Calculated properties

## single gas-phase pair of neutral S and Ba atoms, lowest state found, classical two-body scattering using the repulsive portion of V(R), COM collision energy
scalar-relativistic CCSD(T) results
remark: not checked against measurements
diffusion cross-section Q⁽¹⁾ at E = 100 eV: 4.82 Å²
diffusion cross-section Q⁽¹⁾ at E = 300 eV: 2.85 Å²
diffusion cross-section Q⁽¹⁾ at E = 1000 eV: 1.38 Å²

## single gas-phase pair of neutral Au and Hg atoms, lowest state found, classical two-body scattering using the repulsive portion of V(R), COM collision energy
scalar-relativistic LDA results
remark: not checked against measurements
diffusion cross-section Q⁽¹⁾ at E = 100 eV: 6.07 Å²
diffusion cross-section Q⁽¹⁾ at E = 300 eV: 4.04 Å²
diffusion cross-section Q⁽¹⁾ at E = 1000 eV: 2.37 Å²
diffusion cross-section Q⁽¹⁾ at E = 3000 eV: 1.38 Å²

## an isolated pair of neutral Li and Rh atoms, lowest electronic state found, classical scattering by the repulsive part of the potential, by centre-of-mass energy
scalar-relativistic LDA results
remark: not checked against measurements
diffusion cross-section Q⁽¹⁾ at E = 100 eV: 1.83 Å²
diffusion cross-section Q⁽¹⁾ at E = 300 eV: 0.994 Å²
diffusion cross-section Q⁽¹⁾ at E = 1000 eV: 0.443 Å²
diffusion cross-section Q⁽¹⁾ at E = 3000 eV: 0.175 Å²

## an isolated pair of neutral Ti and Ru atoms, lowest electronic state found, classical scattering by the repulsive part of the potential, by centre-of-mass energy
scalar-relativistic CCSD(T) results
remark: not checked against measurements; less sure, as one determinant describes the pair poorly
diffusion cross-section Q⁽¹⁾ at E = 100 eV: 3.55 Å²
diffusion cross-section Q⁽¹⁾ at E = 300 eV: 2.34 Å²
diffusion cross-section Q⁽¹⁾ at E = 1000 eV: 1.34 Å²
diffusion cross-section Q⁽¹⁾ at E = 3000 eV: 0.685 Å²

## an isolated pair of neutral La and Hf atoms, lowest electronic state found, classical scattering by the repulsive part of the potential, by centre-of-mass energy
scalar-relativistic MP2 results
remark: not checked against measurements; far from CCSD(T), as second order isn't enough
diffusion cross-section Q⁽¹⁾ at E = 100 eV: 5.62 Å²
diffusion cross-section Q⁽¹⁾ at E = 300 eV: 3.67 Å²
diffusion cross-section Q⁽¹⁾ at E = 1000 eV: 2.12 Å²

## single gas-phase pair of neutral Te and Os atoms, lowest state found, classical two-body scattering using the repulsive portion of V(R), COM collision energy
scalar-relativistic Hartree-Fock results
remark: not checked against measurements
diffusion cross-section Q⁽¹⁾ at E = 100 eV: 5.87 Å²
diffusion cross-section Q⁽¹⁾ at E = 300 eV: 3.80 Å²
diffusion cross-section Q⁽¹⁾ at E = 1000 eV: 2.17 Å²
diffusion cross-section Q⁽¹⁾ at E = 3000 eV: 1.22 Å²

## single gas-phase pair of neutral B and Pt atoms, lowest state found, classical two-body scattering using the repulsive portion of V(R), COM collision energy
scalar-relativistic PBE0 results
remark: not checked against measurements
diffusion cross-section Q⁽¹⁾ at E = 100 eV: 2.52 Å²
diffusion cross-section Q⁽¹⁾ at E = 300 eV: 1.53 Å²
diffusion cross-section Q⁽¹⁾ at E = 1000 eV: 0.742 Å²
diffusion cross-section Q⁽¹⁾ at E = 3000 eV: 0.339 Å²

## an isolated pair of neutral Br and Kr atoms, lowest electronic state found, classical scattering by the repulsive part of the potential, by centre-of-mass energy
scalar-relativistic r2SCAN results
remark: not checked against measurements
diffusion cross-section Q⁽¹⁾ at E = 100 eV: 4.75 Å²
diffusion cross-section Q⁽¹⁾ at E = 300 eV: 2.83 Å²
diffusion cross-section Q⁽¹⁾ at E = 1000 eV: 1.48 Å²
diffusion cross-section Q⁽¹⁾ at E = 3000 eV: 0.776 Å²

## single gas-phase pair of neutral P and Pt atoms, lowest state found, classical two-body scattering using the repulsive portion of V(R), COM collision energy
scalar-relativistic CCSD(T) results
remark: not checked against measurements
diffusion cross-section Q⁽¹⁾ at E = 100 eV: 3.95 Å²
diffusion cross-section Q⁽¹⁾ at E = 300 eV: 2.53 Å²
diffusion cross-section Q⁽¹⁾ at E = 1000 eV: 1.35 Å²

## single gas-phase pair of neutral Pd and Re atoms, lowest state found, classical two-body scattering using the repulsive portion of V(R), COM collision energy
scalar-relativistic ωB97M-V results
remark: not checked against measurements
diffusion cross-section Q⁽¹⁾ at E = 100 eV: 4.95 Å²
diffusion cross-section Q⁽¹⁾ at E = 300 eV: 3.33 Å²
diffusion cross-section Q⁽¹⁾ at E = 1000 eV: 1.99 Å²
diffusion cross-section Q⁽¹⁾ at E = 3000 eV: 1.13 Å²

## single gas-phase pair of neutral Cl and Ru atoms, lowest state found, classical two-body scattering using the repulsive portion of V(R), COM collision energy
scalar-relativistic LDA results
remark: not checked against measurements
diffusion cross-section Q⁽¹⁾ at E = 100 eV: 3.66 Å²
diffusion cross-section Q⁽¹⁾ at E = 300 eV: 2.33 Å²
diffusion cross-section Q⁽¹⁾ at E = 1000 eV: 1.23 Å²
diffusion cross-section Q⁽¹⁾ at E = 3000 eV: 0.599 Å²

## an isolated pair of neutral Ga and Zr atoms, lowest electronic state found, classical scattering by the repulsive part of the potential, by centre-of-mass energy
scalar-relativistic Hartree-Fock results
remark: not checked against measurements
diffusion cross-section Q⁽¹⁾ at E = 100 eV: 4.37 Å²
diffusion cross-section Q⁽¹⁾ at E = 300 eV: 2.63 Å²
diffusion cross-section Q⁽¹⁾ at E = 1000 eV: 1.42 Å²
diffusion cross-section Q⁽¹⁾ at E = 3000 eV: 0.761 Å²

## single gas-phase pair of neutral F and Te atoms, lowest state found, classical two-body scattering using the repulsive portion of V(R), COM collision energy
scalar-relativistic PBE0 results
remark: not checked against measurements
diffusion cross-section Q⁽¹⁾ at E = 100 eV: 3.24 Å²
diffusion cross-section Q⁽¹⁾ at E = 300 eV: 1.98 Å²
diffusion cross-section Q⁽¹⁾ at E = 1000 eV: 0.966 Å²
diffusion cross-section Q⁽¹⁾ at E = 3000 eV: 0.450 Å²

## isolated Co⁰–Co⁰ atom pair, lowest state found, classical two-body scattering using the repulsive portion of V(R), COM collision energy
scalar-relativistic r2SCAN results
remark: not checked against measurements
diffusion cross-section Q⁽¹⁾ at E = 100 eV: 3.04 Å²
diffusion cross-section Q⁽¹⁾ at E = 300 eV: 1.91 Å²
diffusion cross-section Q⁽¹⁾ at E = 1000 eV: 1.04 Å²
diffusion cross-section Q⁽¹⁾ at E = 3000 eV: 0.558 Å²

## single gas-phase pair of neutral Fe and Ni atoms, lowest state found, classical two-body scattering using the repulsive portion of V(R), COM collision energy
scalar-relativistic LDA results
remark: not checked against measurements
diffusion cross-section Q⁽¹⁾ at E = 100 eV: 3.04 Å²
diffusion cross-section Q⁽¹⁾ at E = 300 eV: 1.92 Å²
diffusion cross-section Q⁽¹⁾ at E = 1000 eV: 1.04 Å²
diffusion cross-section Q⁽¹⁾ at E = 3000 eV: 0.557 Å²

## single gas-phase pair of neutral V and Ge atoms, lowest state found, classical two-body scattering using the repulsive portion of V(R), COM collision energy
scalar-relativistic MP2 results
remark: not checked against measurements; less sure, as one determinant describes the pair poorly
diffusion cross-section Q⁽¹⁾ at E = 100 eV: 3.65 Å²
diffusion cross-section Q⁽¹⁾ at E = 300 eV: 2.22 Å²
diffusion cross-section Q⁽¹⁾ at E = 1000 eV: 1.12 Å²
diffusion cross-section Q⁽¹⁾ at E = 3000 eV: 0.574 Å²